3R β-CuCNS, Al-for-C substitution, 1 in 13; r2SCAN; unit cell dimension a: 3.800 angstrom; lattice constant c: 16.45 angstrom; mean dopant–nearest-neighbour distance: 1.723 angstrom; ΔV/V (per-atom volumes): 1.183 %